Computed values

| Crystal | System | Theory | Remark | Result |
|---|---|---|---|---|
| Si(100)-(2×1):H with one H on each dimer atom | etch step (*Si)2Si(OH)2 + H2O2(g) → (*Si)Si(OH)3 + *Si(OH) (H2O2 breaking the Si-Si back bond; once the site has reacted with 1 H2O), 1.18 nm² cell | r2SCAN+rVV10 | - | zero-point energy correction to the reaction energy, from separated reactants to product 0.09 eV |
| otherwise H-saturated Ge(001)(2×1) | reaction GeH3* + H* → GeH2* + H2(g) (elimination from an adsorbed fragment; the group's H leaves with the other site's H) at neighbouring atoms of two dimers in one row (Ge-GeH3 and Ge-H), 2.56 nm² cell | r2SCAN+rVV10 | - | ZPE(separated products) − ZPE(initial state) -0.14 eV |
| 2×1-reconstructed clean Si(001) | reaction SiH4(g) → SiH3* + H* (dissociative adsorption) at neighbouring atoms of two dimers in one row (bare Ge and bare Ge), 2.36 nm² cell | r2SCAN+rVV10 | a state with two lone dangling bonds may have a lower, spin-polarized form | zero-point energy correction to the reaction energy from the separated reactants to the product 0.04 eV |
| amorphous Si3N4 with F and NH surface densities of 4.3 and 4.3 nm⁻², respectively | etch step (*N)SiF3 + H(g) → *NH + SiF3(g) (H• breaking the last Si-N back bond, from the N side; once the site has reacted with 2 HF), at a site with one Si that starts bonded to F at 1.57, F at 1.58, F at 1.58 and N at 1.67 Å, whose 1.67 Å bond breaks, 1.16 nm² cell | r2SCAN+rVV10 | its edge-sharing tetrahedra may be unusually reactive; one patch of a glass that a learned potential made; one site of one small amorphous model; the surface is metastable, as it has a lower form | zero-point energy correction to the reaction energy from separated reactants to separated products 0.22 eV |